cubic MnFe in Pm-3m; PBE; elastic Debye temperature θ_D: 509.5 K
monoclinic AlGaSbAs in Cm; PBEsol; elastic Debye temperature θ_D: 296.7 K
In2AlSb3 in P3m1; r2SCAN; elastic Debye temperature θ_D: 229.7 K
cubic HfTe2 (hafnium ditelluride) in Pa-3; rev-vdW-DF2; elastic Debye temperature θ_D: 197.2 K
rhombohedral Sc2InAlO6 in R3; PBEsol; elastic Debye temperature θ_D: 608.9 K
triclinic CsTlAs2F12 in P-1; PBEsol; elastic Debye temperature θ_D: 154.6 K
trigonal Ag2PbAsI in P3m1; PBE+D3; elastic Debye temperature θ_D: 105.7 K
rhombohedral NaLiTa2O6 in R32; PBEsol; elastic Debye temperature θ_D: 505.7 K
tetragonal K2La2Si3O10 in I4/mmm; PBEsol; elastic Debye temperature θ_D: 544.8 K
tetragonal Ga4PN2Sb in I-42m; PBE+D3(BJ); elastic Debye temperature θ_D: 325.4 K
trigonal CaMg2Bi2 in P-3m1; r2SCAN+D4; elastic Debye temperature θ_D: 231.5 K
monoclinic SnSi7C8 in Pm; PET-OMAD-S (machine-learned potential); elastic Debye temperature θ_D: 926.3 K
tetragonal Mg2CdHg2Te5 in I-4m2; LDA; elastic Debye temperature θ_D: 157.7 K
monoclinic Ge3Sn3N8 in Pm; PET-MAD-S 1.6 (machine-learned potential); elastic Debye temperature θ_D: 391.4 K
YScO3 in P63/mmc; MACE-MPA-0 (machine-learned potential); elastic Debye temperature θ_D: 530.5 K
Sn2ZrSiGe4 in Cm, Cm order with 0% unlike pairs; PET-OMAD-S (machine-learned potential); elastic Debye temperature θ_D: 220.3 K
orthorhombic CdZnSb4 in F222; r2SCAN; elastic Debye temperature θ_D: 187.6 K
trigonal GaAlAs2 in P3m1; PBE; elastic Debye temperature θ_D: 348.9 K
L21 Ru2MnSn; PBEsol (remark: not the ground state); elastic Debye temperature θ_D: 412.9 K
Sn8SiC in Imm2; PET-OMAD-S (machine-learned potential); elastic Debye temperature θ_D: 186.5 K
B1 magnesium telluride; PBEsol; elastic Debye temperature θ_D: 290.6 K
Ti4Si3Ge in P2/m; PBE; elastic Debye temperature θ_D: 460.7 K
InGaN2 in P-4m2; WC; elastic Debye temperature θ_D: 442.5 K
rock-salt chromium mononitride; PBEsol (remark: not the ground state); elastic Debye temperature θ_D: 644.0 K